Simulation summary

- tetragonal GdRu4Si3W in P4/nmm: r2SCAN G 96 GPa, Young's modulus of elasticity 249 GPa